Calculated properties

PBEsol ΔSCF on r²SCAN+rVV10 geometries predicts that a C atom (bonded to H and 2 C; one of 5 alike) of intact adsorbed aniline on bare (111)-oriented aluminum surface (θ = 0.91 nm⁻²) (remark: not checked against measurements) has a core-level C 1s binding-energy shift (relative to C bonded to H and 2 C in gaseous aniline, a mean over 5 such atoms, after adding the adsorbate-free surface's work function) of -1.08 eV. r²SCAN on r²SCAN+rVV10 geometries predicts that a C atom (in C5MoO5; bonded to O and Mo; one of 5 alike) of reacted Mo(CO)6 (split into C5MoO5 (on O) and CO (on W)) on p(2×1)-O/W(110) (0.5 ML, threefold hollow) (θ = 0.88 nm⁻²) (remark: other products may be lower) has a Bader atomic charge q(C) in the electronic ground state of 0.94 e, a net Bader charge of the core-ionized carbon atom, core-hole charge included of 0.35 e, a core-hole-induced increase in the adsorbate's Bader electron count (overestimates CT) of 0.82 and a spread of the C 1s initial-state shifts across like atoms (highest minus lowest) of 0.38 eV. DD-PBE0 on HSE06 geometries gives carbon replacing oxygen paired with fluorine replacing oxygen in sapphire (aluminum oxide) (charge +1, spin 1, about C1 symmetry, nucleus: Al with 5 O at 1.82 to 2.09 Å and 1 C at 2.10 Å, 2.1 Å from the atom with the most spin) (remark: the ground state is unsure) a Voronoi atomic spin population ρ of 0.053 electrons. RPBE//rev-vdW-DF2 gives the reaction CHCHCHCHCCH* → CHCCHCHCHC* + H* on N/Ti-terminated TiN(100) a reaction barrier measured from the adsorbed reactant of 1.36 eV.